1. gaseous NiCl2(tmeda), name: dichloro(tetramethylethylenediamine)nickel: ωB97M-V//ωB97X-D3(BJ) change in anion energy upon optimization from the neutral structure (anion rearranges) -0.41 eV
2. gaseous HfCl4(NCMe), name: (acetonitrile)tetrachlorohafnium: ωB97M-V//ωB97X-D3(BJ) change in anion energy upon optimization from the neutral structure (anion rearranges) -1.00 eV
3. gaseous GaMe2(PH3), name: dimethyl(phosphine)gallium: ωB97M-V//ωB97X-D3(BJ) energy of the optimised anion (weakly bound fragments) relative to the anion at the neutral geometry -0.51 eV